α-aluminum(III) oxide in R-3c, Ir(Al), charge +1, spin 1/2, about C3 symmetry by HSE06 → integrated spin density summed over all Al sites 0.01 electrons, integrated spin density summed over all Ir sites 0.72 electrons, integrated spin density summed over all O sites 0.27 electrons
aluminium nitride (AlN), C(N)-C(N) complex, charge -1, spin 1/2, about Cs symmetry by PBEsol on HSE06 geometries → integrated spin density summed over all Al sites 0.16 electrons, integrated spin density summed over all C sites 0.69 electrons, integrated spin density summed over all N sites 0.15 electrons